formula	case	method	remark	result
reaction HMe-amd* → Me-amd* + H* on Si-terminated CoSi2(111)	HMe-amd: N,N'-dimethylacetamidine, Me-amd: N,N'-dimethylacetamidinate	optB88-vdW//rev-vdW-DF2	the same calculation in rev-vdW-DF2 missed its lab check	activation energy from the adsorbed reactant 0.91 eV; apparent activation energy relative to the gas-phase reactant -0.65 eV
Mo(C$_2$H$_4$)F$_4$* fragmentation step giving MoF$_4$* + C$_2$H$_4$* on an Mo(110) slab	-	rev-vdW-DF2	this method missed its lab check; the saddle has no imaginary mode on a rigid slab	activation energy from the adsorbed reactant 0.75 eV
dissociation of adsorbed cyclo[CH$_2$CH$_2$CH$_2$CH$_2$CHCH] into cyclo[CH$_2$CH$_2$CH$_2$CHCHCH]* and H* on Ru(10$\bar{1}$1)	-	rev-vdW-DF2	this method missed its lab check	activation energy from the adsorbed reactant 0.17 eV; apparent activation energy relative to the gas-phase reactant -1.54 eV
the reaction Rh(EtCp)(CO)* → Rh(EtCp)* + CO* on Rh(111)	-	rev-vdW-DF2	this method missed its lab check	activation energy from the adsorbed reactant 0.11 eV
splitting of chemisorbed CH$_3$CH$_2$C into adsorbed CH$_3$CHC and a hydrogen adatom on Al-terminated θ-CuAl$_2$(001)	-	rev-vdW-DF2	this method missed its lab check; the surface itself rearranges	activation energy from the adsorbed reactant 1.15 eV
surface reaction SiH$_3$F* → SiH$_3$* + F* on the Si-terminated IrSi(011) surface (axes b < a < c)	-	RPBE//rev-vdW-DF2	it probably has a faster way to split; the reactant is unbound in this method, so this means little	activation energy from the adsorbed reactant 0.58 eV
C$_2$H$_5$(ads) → CH$_3$(ads) + CH$_2$(ads) on mixed-terminated (Al/Co) CoAl(110)	-	optB88-vdW//rev-vdW-DF2	the same calculation in rev-vdW-DF2 missed its lab check	activation energy from the adsorbed reactant 1.13 eV
dissociation of adsorbed cyclo[C(CH$_2$)CHCHCHCH] into cyclo[C(CH)CHCHCHCH]* and H* on Ir(111)	-	r2SCAN+rVV10//rev-vdW-DF2	the same calculation in rev-vdW-DF2 missed its lab check	activation energy from the adsorbed reactant 1.11 eV; apparent activation energy relative to the gas-phase reactant -3.19 eV
surface dissociation step Ir(CH$_2$CHCH$_2$)* + * → Ir(CH$_2$CHCH)* + H* on Al/Ir-terminated IrAl(110)	-	RPBE//rev-vdW-DF2	-	activation energy from the adsorbed reactant 0.93 eV
reaction ring-C6* → chain-C6* on Si-terminated tetragonal MoSi2(112)	chain-C6: a chain of bare carbon atoms, ring-C6: a ring of bare carbon atoms	RPBE//rev-vdW-DF2	a pose that displaces a surface atom is lower; the surface itself rearranges	activation energy from the adsorbed reactant 0.92 eV
NH$_2$NH* fragmentation step giving NH$_2$* + NH* on an Cu(111) slab	-	optB88-vdW//rev-vdW-DF2	the same calculation in rev-vdW-DF2 missed its lab check	activation energy from the adsorbed reactant 0.95 eV
decomposition of surface-bound SiH$_3$SiH$_2$SiH$_2$ to surface-bound SiH$_2$SiH$_2$ and SiH$_3$ on silicon-terminated TaSi$_2$(10$\bar{1}$2)	-	r2SCAN+rVV10//rev-vdW-DF2	the same calculation in rev-vdW-DF2 missed its lab check	activation energy from the adsorbed reactant 0.29 eV
Al(CH$_3$CH(CH$_2$)CH$_3$)2Cl → Al(CH$_3$CH(CH$_2$)CH$_3$)Cl + CH$_3$CH(CH$_2$)CH$_3$ (all species adsorbed, RuAl(100), Al termination)	-	optB88-vdW//rev-vdW-DF2	the same calculation in rev-vdW-DF2 missed its lab check	activation energy from the adsorbed reactant 0.76 eV; apparent activation energy relative to the gas-phase reactant -1.36 eV
elementary step CCN* → CN* + C* on the Si-terminated (111) surface of C54-TiSi$_2$	-	RPBE//rev-vdW-DF2	the surface itself rearranges	activation energy from the adsorbed reactant 0.96 eV
reaction Al(CH3CH(CH2)CH3)2(CH3)* → Al(CH3CH(CH2)CH3)(CH3)* + CH3CH(CH2)CH3* on Al-terminated Al3Ti(110)	-	RPBE//rev-vdW-DF2	the reactant is unbound in this method, so this means little	activation energy from the adsorbed reactant 0.35 eV
the reaction MoO(NH2)Cl4* → MoOCl4* + NH2* on Mo/N-terminated β-Mo2N(001)	-	r2SCAN+rVV10//rev-vdW-DF2	the same calculation in rev-vdW-DF2 missed its lab check; may include the slab's own magnetism; the barrier may be too low, as DFT didn't follow the whole path	activation energy from the adsorbed reactant 0.59 eV
decomposition of surface-bound Ta(C$_2$H$_4$)I$_4$ to surface-bound TaI$_4$ and C$_2$H$_4$ on aluminum-terminated Al$_3$Ta(110)	-	RPBE//rev-vdW-DF2	-	activation energy from the adsorbed reactant 0.25 eV
CH$_2$CNH(a) → CH$_2$CN(a) + H(a) on the Si-terminated (111) face of NiSi$_2$	-	RPBE//rev-vdW-DF2	-	activation energy from the adsorbed reactant 1.50 eV; apparent activation energy relative to the gas-phase reactant 0.37 eV
reaction Ni(CH2CHCH2)(Cp)* → Ni(CH2CHCH)(Cp)* + H* on Ni(111)	-	RPBE//rev-vdW-DF2	the barrier may be too low, as DFT didn't follow the whole path; the reactant is unbound in this method, so this means little	activation energy from the adsorbed reactant 0.40 eV
the reaction cyclo[CCCHCHCH]* → CCHCHCHC* on Al-terminated γ-TiAl(110)	-	optB88-vdW//rev-vdW-DF2	the same calculation in rev-vdW-DF2 missed its lab check	activation energy from the adsorbed reactant 0.22 eV
the reaction CH3N* → CH3* + N* on Al/Rh-terminated RhAl(110)	-	r2SCAN+rVV10//rev-vdW-DF2	the same calculation in rev-vdW-DF2 missed its lab check	activation energy from the adsorbed reactant 1.99 eV